crystal	symmetry	system	functional	remark	work function [eV]	measured
Sc(0001) slab	#194	relaxed 1×1 slab, 15.6 Å thick, cleaved across a 2.59 Å interlayer gap	r2SCAN	a lower, probably false magnetic state was set aside	3.56	Sc (phase not stated): work function = 3.5 eV (polycrystal, preferred literature value)